First-principles data

Calculations on the Σ59 (7-13)[11-2] symmetric tilt grain boundary in diamond-cubic Si with GGA-PBEsol (remark: from thin grains and few k-points, so it can be tenths of an eV off) yield a highest filled level measured from the bulk valence band maximum of -0.01 eV and a lowest unoccupied state energy referenced to the bulk conduction-band minimum of 0.20 eV.